Crystal; System; Theory; Remark; Thermochemical threshold E_th(0 K) [eV]
dissociative electron attachment to gas-phase CHF2CF2CH2F forming CH2F⁻ and CHF2CF2; parent molecule: 1,1,2,2,3-pentafluoropropane; ωB97M-V//ωB97X-D3(BJ); not checked against measurements; 3.84
gas-phase dissociative ionization e⁻ + RuCp(SiH3)(CO)2 → RuCp(SiH3)(CO) + CO⁺ + 2 e⁻; -; ωB97M-V//ωB97X-D3(BJ); not checked against measurements; 16.02
C2F5⁺ + Cl + 2e⁻ channel in electron ionization of gaseous C2F5Cl; parent molecule: chloropentafluoroethane; r²SCAN-D4//ωB97X-D3(BJ); -; 12.80
the gas-phase dissociative ionization e⁻ + c-C5HF7 → C5HF6⁺ (SMILES F[C]1C(F)=CC(F)(F)C1(F)F) + F + 2 e⁻; parent molecule: 1,3,3,4,4,5,5-heptafluorocyclopentene; ωB97M-V//ωB97X-D3(BJ); -; 13.33
the gas-phase dissociative ionization e⁻ + HfH2Cl2 → HfHCl2 + H⁺ + 2 e⁻; -; PBE0-D3(BJ)//ωB97X-D3(BJ); not checked against measurements; 16.81
gas-phase dissociative ionization e⁻ + GeMeF3 → GeMeF2 + F⁺ + 2 e⁻; -; ωB97M-V//ωB97X-D3(BJ); not checked against measurements; 22.91
gas-phase dissociative ionization e⁻ + HfCp2(OH)2 → HfCp(OH)2 + Cp⁺ + 2 e⁻; -; r²SCAN-D4//ωB97X-D3(BJ); not checked against measurements; 11.70
gas-phase dissociative ionization e⁻ + SiMe(OH) → Si(OH)⁺ + CH3 + 2 e⁻; -; CCSD(T)//ωB97X-D3(BJ); not checked against measurements; 9.78
H atom elimination from CHF2 upon gas-phase electron capture to leave the CF2⁻ anion; -; B2GP-PLYP-D3(BJ)//ωB97X-D3(BJ); not checked against measurements; 2.53
RuOCl2⁺ + O + 2e⁻ channel in electron ionization of gaseous RuO2Cl2; -; PBE0-D3(BJ)//ωB97X-D3(BJ); not checked against measurements; 13.36
gas-phase dissociative ionization e⁻ + RuMe4 → RuMe3 + CH3⁺ + 2 e⁻; -; CCSD(T)//ωB97X-D3(BJ); not checked against measurements; 12.49
gas-phase dissociative ionization e⁻ + TiCp(NMe2) → TiCp⁺ + NMe2 + 2 e⁻; -; PBE0-D3(BJ)//ωB97X-D3(BJ); not checked against measurements; 9.07